First-principles data

r²SCANh predicts that triclinic Ni$_7$HgBa$_8$F$_{32}$ (P1) has an electronic band gap (r2SCANh hybrid meta-GGA) of 4.27 eV.
HSE06+D3 predicts that monoclinic Sn$_8$GeS$_8$C$_7$N$_8$F$_8$ (Cm) has a calculated energy gap including spin-orbit interaction of 2.61 eV, a density of 3.45 g/cc and an energy relative to the most stable decomposition products of 341 meV atom⁻¹.
r²SCAN+rVV10 predicts that Y2InSn3 (Amm2) has a density of 6.99 g/cc, an energy relative to the most stable decomposition products of 25 meV atom⁻¹, a cohesive energy E$_c$ of 4.28 eV atom⁻¹ and a density of states at the Fermi level of 0.48 per eV per atom.
the study of adsorption in BEEF-vdW (on RPBE's structures) predicts that an orthorhombic AlVB(010) slab (Cmcm) has a BEEF-vdW ensemble spread of the H* binding energy of 0.12 eV, a Bayesian error estimate for the OH adsorption energy (BEEF-vdW) of 0.23 eV and a standard deviation of E$_{ads}$(H) − E$_{ads}$(OH) over the BEEF-vdW ensemble of 0.13 eV.